Simulation summary

- ordered Cs$_{0.5}$K$_{0.5}$I (R$\bar{3}$m): r2SCAN+rVV10 hole mass (in the ab plane) 2.5 m_e, hole mass (along c) 2.6 m_e
- WCs2Br4F2 (I4/mmm): r2SCAN+U+rVV10 hole mass (in the ab plane) 1.6 m_e
- Sr3RhAmO6 (R-3c): r²SCAN hole mass (along c) 38 m_e
- K$_2$Cu$_2$HfS$_4$ (C2/m): r²SCAN hole mass (along b) 0.38 m_e, hole mass (along a) 1.4 m_e
- Zn$_3$O(SO$_4$)$_2$ (P2$_1$/m): r²SCAN hole mass (along b) 1.8 m_e, hole mass (at 13° from the normal to the ab plane) 2.7 m_e, hole mass (at 13° from a) 6.1 m_e
- RbTlMnSe$_2$ (C2/m): r2SCAN+rVV10 hole mass (at 5° from c) 1.6 m_e, hole mass (along b) 2.9 m_e, hole mass (at 5° from the normal to the bc plane) 14 m_e
- Sr$_9$Cu$_2$Zn$_4$O$_{14}$ (C2/m): r²SCAN hole mass (along b) 7.1 m_e, hole mass (along a) 14 m_e
- BaCaZnAs$_2$ (Cmc2$_1$): r2SCAN+rVV10 hole mass (along c) 0.25 m_e, hole mass (along a) 0.64 m_e, hole mass (along b) 1.6 m_e
- Ta2CoIrSn2 (Pm): r²SCAN hole mass (along b) 0.98 m_e, hole mass (along a) 1.2 m_e, hole mass (normal to the ab plane) 2.5 m_e
- Na$_2$Li$_2$MoO$_4$ (P$\bar{1}$): r2SCAN+U hole mass (at 17° from the normal to the ab plane) 2.6 m_e, hole mass (at 19° from a) 42 m_e
- CaMg2Ti2O7 (Imm2): r²SCAN hole mass (along c) 1.0 m_e, hole mass (along a) 1.4 m_e
- Tl$_5$AtF$_8$ (I$\bar{4}$): r²SCAN hole mass (in the ab plane) 2.5 m_e, hole mass (along c) 2.6 m_e